Calculated properties

Si-O bond cleavage in the borosilicate glass cluster model Si(OH)₃-OB(OH)₂ by two HF molecules in aqueous solution, 3 further explicit waters, etchant at 1 mol/L, its parts already together, associative path by PBE0-D3(BJ)/SMD//B3LYP-D4 (remark: this method missed its lab check) → Gibbs free energy of the reactant complex relative to the separated reactants at 25 °C 18.0 kJ mol⁻¹, first transition-state Gibbs energy referenced to infinitely separated reactants (silicon–fluorine bond formation and 3 hydrogen transfers, 25 °C) 55.8 kJ mol⁻¹, relative Gibbs energy of intermediate 1 (adduct, 25 °C, separated reactants = 0) 35.8 kJ mol⁻¹, ΔG(IM2) relative to isolated reactants (adduct, T = 25 °C) 35.9 kJ mol⁻¹, G(TS3, Si-O breaking) − ΣG(isolated reactants) at 25 °C 46.1 kJ mol⁻¹, ΔG of the product complex vs. separated reactants (25 °C) 6.2 kJ mol⁻¹
a-InGaZnO (In:Ga:Zn = 2:1:1), In atom (bonded to 6 O; 2.50 Å from the defect) at interstitial H (charge -1; as a hydroxyl; nearest metals Ga at 2.4 Å, In at 2.5 Å, Ga at 2.7 Å, Zn at 2.7 Å and In at 2.7 Å) by LAK on r2SCAN geometries (remark: such values missed their lab check, which had only other elements; a learned potential made the glass; metals trap two of the electrons, and in HSE06 such forms are almost never as stable as charge +1; includes a lasting rearrangement of the glass) → C_Q(¹¹⁵In) -73 MHz
amorphous In-Ga-Zn oxide (In:Ga:Zn = 5:1:6), O atom (neighbours Zn at 2.00 Å (which has 5 O), In at 2.11 Å (6 O), In at 2.15 Å (5 O), In at 2.28 Å (6 O)), defect-free, quenched sample 5, 1 eV broadening, energy scale calibrated to ZnO's measured peak by r2SCAN with a full core hole (remark: not checked against measurements; a learned potential made the glass) → absolute height of the 1st of 2 peaks in the oxygen K-edge absorption spectrum 1.15 Mb, maximum cross-section σ_max of O K-edge absorption peak 2 of 2 0.75 Mb
m-O₂Zr, S_{O} defect, charge +3, spin 1/2, on the O site with 3 Zr at a mean 2.09 Å, about C1 symmetry, nucleus: Zr with 7 O at 2.02 to 2.38 Å, 3.46 Å from the atom with the most spin by DD-PBE0 on HSE06 geometries (remark: this charge is never the stable one; the isotropic part lacks core polarization) → ⁹¹Zr anisotropic hyperfine coupling constant b (A∥ = a + 2b) -1.81 MHz
aqueous conversion of [Hf(H2P2O7)(OH)2(H2O)4] (capped trigonal prismatic, singlet, ligand bound by 1 phosphoryl O, protonated at phosphoryl O ×2) to [Hf(H2P2O7)(OH)2(H2O)3] (pentagonal bipyramidal, singlet, ligand bound by 2 phosphoryl O, protonated at phosphoryl O ×2), balanced by liquid water; ligand, in any protonation state: pyrophosphate by r2SCAN-D4/SMD//B3LYP-D4 with no outer waters (remark: not checked against measurements) → ΔG⦵ at 25 °C -3.3 kJ mol⁻¹
unmodified rhenium (0001), ordered monolayer of the phosphonic acid C4H11O3P (R-PO(OH)2 → RPO3H* + ½ H2, R = butyl) by optB88-vdW on rev-vdW-DF2 geometries (remark: not checked against measurements; a small difference, which magnifies errors) → reaction energy per additional molecule as coverage goes from 3.81 to 4.36 nm⁻² (negative if favourable) -2.9 eV, reaction energy per additional molecule as coverage goes from 4.36 to 5.08 nm⁻² (negative if favourable) -3.2 eV
Zn-substituted Pbca Hf₀.₅Zr₀.₅O₂ (antipolar orthorhombic), Zn/(all cations) = 3.12%, compensating O vacancy site fraction = 1.56%, clamped to the polar phase's (001) plane at 0% biaxial strain, in its own lowest orientation, one quasi-random Zr16Hf15ZnO63 cell by r2SCAN+rVV10 (remark: not checked against measurements) → energy relative to the polar o-phase (Pca2_1) film -10.8 meV per formula unit
gaseous GeMe2(NH2)2, name: diaminodimethylgermane by binary-encounter-Bethe (BEB) theory on G0W0 levels//ωB97X-D3(BJ) (remark: not checked against measurements) → total electron-impact ionization cross section Q_ion(70 eV) 15.7 Å², total electron-impact ionization cross section Q_ion(100 eV) 15.2 Å², total electron-impact ionization cross section Q_ion(200 eV) 11.9 Å², total electron-impact ionization cross section Q_ion(500 eV) 6.89 Å², total electron-impact ionization cross section Q_ion(1000 eV) 4.15 Å²
the reaction Sc(MeCp)2* → Sc(MeCp)* + (MeCp)* on Sc/Si-terminated ScSi(010) (axes c < a < b) by RPBE//rev-vdW-DF2 (remark: this method puts whole depositions too far uphill) → surface reaction energy ΔE, each adsorbate in its own cell 0.61 eV
perovskite BaTiO₃ with 2 Gd substituting for Ba and 1 Ba vacancy per 8 formula units, lowest arrangement found, stress-free, space group P4mm, pseudocubic axes a ≤ b ≤ c by r2SCAN+rVV10 (remark: this method missed its lab check; functionals give different forms of the perovskite cell; the cell is polar, so this may be a frozen ferroelectric's response) → ω_soft (E ∥ a) 186 cm^-1, soft-mode frequency ω_s in the b direction 186 cm^-1, ω_soft (E ∥ c) 177 cm^-1, soft-mode share of the a-axis lattice permittivity 0.38, proportion of the ionic dielectric response along b arising from the soft phonon 0.38, c-axis soft-mode contribution normalized to the c-axis ionic dielectric constant 0.26
rhombohedral BaO₃Ti, Mg_{Ti} defect by r²SCAN → magnesium Bader net charge at a total defect charge of 0 1.76 e, magnesium Bader net charge at a total defect charge of -2 1.76 e
bilayer of BiTeI (Te-Bi-I from the bottom) in AbC AbC stacking, sites lettered from the bottom, anions in capitals by rev-vdW-DF2 (remark: not checked against measurements) → out-of-plane potential difference (top minus bottom, in vacuum) -802.7 mV, ω_shear (rigid layers) 12.7 cm^-1, layer-breathing mode (LBM) frequency for rigid layers 21.0 cm^-1
one Zr atom on a free-standing octahedral (1T) TiS₂ monolayer missing one S atom from its upper face, at its deepest site by r2SCAN+rVV10 (remark: the spin state depends on the k-mesh; the atom pulls one of the sheet's from its place; a lower state that displaces an atom of the sheet isn't counted) → Hirshfeld-partitioned spin magnetization on Zr 0.14 μB, net spin magnetization 3.99 μB
CHOH adsorbate on the Ir(111) slab with a pre-existing adlayer of 1.9 Cp rings/nm², 1.61 nm² cell by rev-vdW-DF2 (remark: this method missed its lab check on clean surfaces; the layer has a lower arrangement that the search missed; the clean surface's cell may differ in width) → ΔE_ads relative to the clean surface (positive = weaker adsorption) 0.15 eV
4H-SiC in P63mc, Si on C's site next to a vacancy of C, on the quasi-cubic site of C and the quasi-cubic site of C, net spin 1 μB at charge -1 and 0 μB at charge -2 by r²SCAN (remark: the same atoms are lower as another defect; it has rearranged away from the named sites) → mass-weighted displacement ΔQ between charge states -1 and -2 6.63 amu^½ Å, largest single-atom relaxation between charge states -1 and -2 1.12 Å
Al₀.₇₅Sc₀.₂₅N with dual cation substitution by Zn (4.17%) and Hf (4.17%) in the layered-hexagonal (h-BN-type) phase, layers held planar, stress-free, one quasi-random Al32Sc12Hf2Zn2N48 cell by LDA (remark: not checked against measurements) → cell length a 3.398 Å, lattice parameter c 4.245 Å
amorphous gallium-zinc oxide (1:1 Ga:Zn), O atom (neighbours Ga at 1.81 Å (which has 4 O), Zn at 1.92 Å (4 O), Ga at 1.95 Å (5 O)), defect-free, quenched sample 4 by HSE06 ΔSCF on r2SCAN geometries (remark: not checked against measurements; a learned potential made the glass) → O 1s core-level binding energy shift relative to the O average in the defect-free film 0.00 eV
single Zn adatom at a close-packed step on the Ag(100) surface by r2SCAN+rVV10 → adatom energy at the step bottom relative to the terrace -0.271 eV
alpha-quartz O₂Si in P3₂21, no. 154, S_{O}-Sn_{Si} complex, charge -1, spin 1/2, about C1 symmetry, nucleus: O with 1 Si at 1.57 Å and 1 Sn at 2.00 Å, 2.0 Å from the atom with the most spin by DD-PBE0 on HSE06 geometries → ¹⁷O hyperfine coupling (A_xx + A_yy + A_zz)/3 -13.8 MHz, anisotropic ¹⁷O hyperfine coupling constant b (A∥ = a + 2b) -1.43 MHz, ¹⁷O C_Q -5.11 MHz, ∫(ρ↑ − ρ↓) dV over the atom's Voronoi cell 0.007 electrons
reaction [Sn(C₂O₄)(H₂O)₂] + C₂O₄²⁻ ⇌ [Sn(C₂O₄)₂]²⁻ + 2 H₂O in aqueous solution, ligand, in any protonation state: oxalate by ωB97M-V/C-PCM//B3LYP-D4 with no outer waters (remark: the same calculation in ωB97M-V/SMD missed its lab check) → log10 of the stability constant at 25 °C 19.1
clean monoclinic HfO₂(1̄11), reaction TaCl5 → TaCl4* + Cl* (dissociative adsorption), 1.31 nm² cell by HSE06-D3(BJ)//r2SCAN+rVV10 → calculated E_gap (thin slab, incl. surface states, before reaction) 5.62 eV, slab HOMO energy vs. vacuum before reaction -7.55 eV, vacuum-referenced LUMO level of the slab prior to the reaction -1.94 eV, calculated thin-slab band gap with surface states for the activated complex 3.43 eV, calculated thin-slab band gap including surface states with the products adsorbed 3.67 eV
gaseous SbH2(vinyl), name: dihydrido(vinyl)antimony by binary-encounter-Bethe (BEB) theory on Hartree-Fock orbitals with an ωB97M-V threshold (remark: this method missed its lab check) → peak electron-impact total ionization cross section (TICS) 10.3 Å²
added Ni atom in a-SiCN:H (H content 21 at.%), charge +1, Fermi level at mid-gap, mean over cells' lowest sites by PBEsol on r2SCAN geometries (remark: not checked against measurements; the glass is a bond-switching model; the guest binds to a flaw of the glass in some cells; the glass settled further in some cells) → dissolution energy relative to bulk Ni 1.54 eV, solution energy with a gas-phase Ni atom as reference -3.92 eV
zincite (OZn), N_{O}-Hᵢ complex, net spin 1 μB at charge +3 and 0 μB at charge +2 by r2SCAN + one-dimensional multiphonon theory with HSE06 coupling (remark: one charge is never the lowest (negative U); the pair isn't bound at some charges; one charge would lose its carrier to a band; from an extrapolated curve; other routes probably dominate; such values missed their lab check badly, and real capture can be far faster) → σ_n (direct multiphonon, 300 K, q = +3) 3.6e-18 cm²